DFT results

Crystal; Case; Theory; Remark; ¹¹⁵In quadrupolar coupling constant C_Q [MHz]
InGaZnO4 in a low-density amorphous state at 5.53 g/cm³; "In atom (bonded to 5 O; 2.61 Å from the defect) at interstitial H (charge +1; as a hydroxyl; nearest metals Zn at 2.5 Å, In at 2.6 Å, Zn at 2.6 Å, Ga at 2.7 Å and Zn at 2.9 Å)"; HSE06 on r2SCAN geometries; "such values missed their lab check, which had only other elements; a learned potential made the glass; the structure isn't a minimum in HSE06; includes a lasting rearrangement of the glass"; 181